crystal & symmetry & system & functional & result \\
\hline
PtPdS4 & C2/m & - & r2SCAN+D3(BJ) & mean interatomic distance between sulfur and its 3 nearest neighbouring atoms 2.383 Å \\
L12-ordered CoPt$_{3}$ & - & Hf on the Pt site (Hf$_{\mathrm{Pt}}$), on 1 of 24 sublattice sites & r2SCAN & DOS near E$_{F}$ (about ±0.4 eV) 0.732 states/eV per atom; spin polarization near E$_{F}$ -24.46 %; maximum site-projected spin moment 2.266 μB \\